Calculated properties

fully passivated Si(100)-2×1 with one NH2 on each dimer atom along one side of the row and one H on each along the other, band of the symmetric N-H stretch of NH2 bonded to Si (4 modes per cell), 1.2 nm² per periodic cell by r2SCAN+rVV10 -> intensity-weighted average harmonic wavenumber 3476 cm⁻¹, 0→1 transition wavenumber (Morse oscillator estimate) 3317 cm⁻¹, harmonic vibrational frequency upon H-to-D isotopic substitution 2513 cm⁻¹
hydroxylated α-Al2O3(0001), with 15.3 bridging OH per nm², band of the Hf-O stretch of O bonded to C and Hf (one mode per cell) at the reacting site after the step O-H* + Hf(MeCp)2Me(OMe) → O-Hf(MeCp)2(OMe)* + CH4, 1.4 nm² cell by r2SCAN+rVV10 (remark: such values missed their lab check in r2SCAN+rVV10; the product may have lower forms; less sure, as it couples to atoms that were held) -> harmonic frequency ω 416 cm⁻¹, harmonic vibrational frequency upon H-to-D isotopic substitution 393 cm⁻¹
α-cristobalite SiO2(101) with 4.9 single silanols per nm², band of the O-H stretch of hydrogen-bonded OH bonded to Si (one mode per cell) at the reacting site after the step O-HfCl3* + NH3 → O-HfCl2(NH2)* + HCl (earlier: HfCl4 binds at O-H and loses Cl as HCl), 1.6 nm² cell by rev-vdW-DF2 (remark: such values missed their lab check in r2SCAN+rVV10; the product may have lower forms) -> harmonic frequency ω 2942 cm⁻¹
β-Si3N4(0001) covered with NH2 (6.0 nm⁻²) and NH (6.0 nm⁻²), band of the rock of NH2 bonded to Si (the lower in wavenumber of 2 such; one mode per cell) at the reacting site after the step N-H* + HfCp(NMe2)3 → N-Hf(C5H5)(NMe2)2* + HNMe2, 1.5 nm² per periodic cell by GGA-PBEsol (remark: such values missed their lab check in r2SCAN+rVV10; the product may have lower forms; less sure, as it couples to atoms that were held) -> harmonic frequency ω 840 cm⁻¹
H-terminated Ge(100)-(2×1) (one H per dimer atom), gain peak (mostly the antisymmetric N-C stretch of CH3 bonded to N) in the infrared difference spectrum (after less before, reacting groups only, field normal to the surface, 20 cm-1 line width) of the step Ge-H* + SiMe3(NMe2) → Ge-NMe2* + SiHMe3, 1.3 nm² per periodic cell by r2SCAN+rVV10 (remark: the product may have lower forms) -> harmonic frequency ω 1180 cm⁻¹
hydroxylated m-HfO2(-111) with 2.3 terminal and 2.3 bridging OH groups per nm², band of the Hf-O stretch of OH bonded to two Hf (mixed with the skeletal bend at Hf bonded to three Br and three O; one mode per cell) at the reacting site after the step O-H* + HfBr4 → O-HfBr3* + HBr, 1.3 nm² per periodic cell by r2SCAN+rVV10 (remark: such values missed their lab check in r2SCAN+rVV10; the product may have lower forms; less sure, as it couples to atoms that were held) -> harmonic frequency ω 437 cm⁻¹, harmonic vibrational frequency upon H-to-D isotopic substitution 423 cm⁻¹
rock-salt MgO, complex of B at the Mg position and Na at the Mg position, charge 0, Cs symmetry, local vibrational mode: the 3rd highest of 4, mostly of atoms other than the defect's B and Na by HSE06 at r2SCAN's lattice (remark: its lab check passed, but had no case like this) -> harmonic frequency ω 872 cm⁻¹
3C-GaP, complex of O at the P position and Zn at the Ga position, charge 0, C3v symmetry, local vibrational mode: the 2nd highest of 2, in a phonon gap by HSE06 at r2SCAN's lattice (remark: its lab check passed, but had no case like this) -> vibrational wavenumber in the harmonic approximation using a cell with 64 sites and a single k point 284 cm⁻¹
gaseous MnO(OH)⁺, quartet, cation of: hydroxooxomanganese by ωB97X-D3(BJ) -> ω_harm (mode 1 of 6, numbered by increasing wavenumber) 175 cm⁻¹, ω_harm (mode 2 of 6, numbered by increasing wavenumber) 414 cm⁻¹, ω_harm (mode 3 of 6, numbered by increasing wavenumber) 593 cm⁻¹, ω_harm (mode 4 of 6, numbered by increasing wavenumber) 698 cm⁻¹, ω_harm (mode 5 of 6, numbered by increasing wavenumber) 860 cm⁻¹, ω_harm (mode 6 of 6, numbered by increasing wavenumber) 3795 cm⁻¹
bare AlN(10-10), band of the antisymmetric Al-N stretch of N bonded to three Al and Si (mixed with the skeletal bend at Al bonded to four N; one mode per cell) at the reacting site after the step SiMe3(NMe2) → SiMe3* + NMe2*, 0.9 nm² cell by rev-vdW-DF2 (remark: the product may have lower forms) -> harmonic frequency ω 638 cm⁻¹
diamond (C), complex of a substitutional Al dopant and a H interstitial, charge 0, Cs symmetry, local vibrational mode: the 2nd highest of 2 by r²SCAN -> harmonic frequency ω 2206 cm⁻¹, ω_harm (defect H → D) 1653 cm⁻¹, harmonic LVM frequency ω with ¹³C instead of ¹²C at one C neighbor 1.10 Å from the defect H atom 2198 cm⁻¹
B4 ZnO, complex of Cu at the Zn position and a H interstitial, charge +1, Cs symmetry, local vibrational mode: the 3rd highest of 4, a bend or wag of H across its bond to O by RPBE at r2SCAN's lattice -> harmonic frequency ω 689 cm⁻¹
beta-Ga2O3, complex of Hf at the Ga position and a H interstitial, charge 0, at a 6-fold site of Ga, Cs symmetry, local vibrational mode: the 3rd highest of 3 by r²SCAN -> harmonic frequency ω 1148 cm⁻¹, vibrational wavenumber in the harmonic approximation using a cell with 80 sites and a single k point 1147 cm⁻¹, ω_harm (defect H → D) 844 cm⁻¹
gaseous PdBr2⁺, doublet, rearranged, cation of: palladium dibromide by ωB97X-D3(BJ) -> ω_harm (mode 1 of 3, numbered by increasing wavenumber) 82 cm⁻¹, ω_harm (mode 2 of 3, numbered by increasing wavenumber) 153 cm⁻¹, ω_harm (mode 3 of 3, numbered by increasing wavenumber) 337 cm⁻¹
gaseous VBr3⁺, doublet, cation of: vanadium tribromide by ωB97X-D3(BJ) -> ω_harm (mode 1 of 6, numbered by increasing wavenumber) 28 cm⁻¹, ω_harm (mode 2 of 6, numbered by increasing wavenumber) 78 cm⁻¹, ω_harm (mode 3 of 6, numbered by increasing wavenumber) 79 cm⁻¹, ω_harm (mode 4 of 6, numbered by increasing wavenumber) 282 cm⁻¹, ω_harm (mode 5 of 6, numbered by increasing wavenumber) 486 cm⁻¹, ω_harm (mode 6 of 6, numbered by increasing wavenumber) 486 cm⁻¹
4H-SiC, C interstitial, 4H polytype, charge 0, Cs symmetry, local vibrational mode: the 4th highest of 4, in a phonon gap by r²SCAN (remark: its lab check passed, but had no case like this; the ground state's spin is unsure) -> harmonic frequency ω 658 cm⁻¹, harmonic vibrational wavenumber after ¹²C → ¹³C isotopic substitution of the defect's C 654 cm⁻¹